Pt2PdNiSi4 in Pm; PBEsol; a-axis length: 5.453 Å; lattice parameter b: 3.495 Å; unit cell dimension c: 5.901 Å; mass per unit volume: 9.857 g/cm³; mean NN distance: 2.371 Å; ∠(a, c) of the conventional cell: 90.13 deg